First-principles data

According to RPBE on rescaled rev-vdW-DF2 geometries, B in place of one Nb atom 0.7 Å below the Si-terminated NbSi2(10-12) surface (B relaxes off the site) (remark: the same calculation in rev-vdW-DF2 missed its lab check on pure metals; metastable, as the impurity lies over 1 eV lower away from the site; reference state: metastable, as the impurity lies lower away from the site) has an energy of the impurity at this site relative to the same kind of site 4.1 Å deep (negative means more stable here) of -1.60 eV.

At the PBEsol + Boltzmann transport with a constant mean free path level, LiCu2Si (Fm-3m) (geometry optimized at the r²SCAN level) (remark: the same calculation in r2SCAN missed its lab check) shows a 295 K ordinary Hall coeff. (low field, − for electrons, + for holes) of 1.59 ×10⁻¹⁰ m³/C.

At the r2SCAN+rVV10//rev-vdW-DF2 level, Cp adsorbed on Ir(211) (remark: the same calculation in rev-vdW-DF2 missed its lab check) shows a formation energy with CH4(g) and H2(g) as reference states of 3.54 eV.

At the r2SCAN+rVV10 level, trichloro(propyl)silane adsorbed on SiOCH, modeled as methylated amorphous SiO2 with 2.8 Si-CH3 and 1.4 OH per nm² (1.45 nm² periodic slab model) (remark: one patch of a glass that a learned potential made; the slab may have a lower form) shows a d(Cl_ads–H_surf), shortest of 2.34 Å and a net molecular charge in the adsorbed state (Bader partitioning) of 0.02 e.

According to PBEsol + Landauer transport, F_i at the Σ3 (112)[1-10] STGB in CsCl-type RuAl (solute concentration per unit boundary area: 4.59 nm⁻²) (remark: the same calculation in r2SCAN missed its lab check on pure metals' clean boundaries; may not be converged) has an excess specific resistance relative to the clean boundary of 0.823 fΩ m², an area-normalized resistance of 1.45 fΩ m², an average reflection probability R of 66.4 % and an area-normalized Landauer conductance of 0.4595 ×10¹⁵ S/m².

According to r2SCAN-D4//ωB97X-D3(BJ), the Br-loss channel forming ScBr(NH2)⁻ in DEA to gaseous ScBr2(NH2) (remark: not checked against measurements) has a 0 K thermochemical threshold energy of 3.99 eV.

According to LAK on r2SCAN geometries, a Zn atom (bonded to 5 O at 1.99 to 2.10 Å) in a-InGaZnO (In:Ga:Zn = 5:1:6) (quenched, defect-free, sample ID 3) (remark: such values missed their lab check; a learned potential made the glass) has a ⁶⁷Zn quadrupole coupling C_Q (eQV_zz/h) of 23.4 MHz.

At the r2SCAN+rVV10 level, the reaction HfCl4 → HfCl3* + Cl* at a full inhibitor layer of methanesulfonic acid (bound by MeSO3H → CH3SO3* + ½ H2; 5.4 per nm²) on clean (111) surface of copper (1.48 nm² periodic slab model) (remark: not checked against measurements; an inhibitor lifts off the surface, over an unknown barrier; from a constrained structure, not a true saddle; includes a rearrangement of the surface; the inhibitors move aside, over an unknown barrier; the reference layer relaxed to a lower form; the top may be a constrained point on the way into the layer) shows an ETS relative to the separated reactants of -0.61 eV and a shift of the transition-state energy by the inhibitor, inhibited less uninhibited surface, each at its best site of 0.50 eV.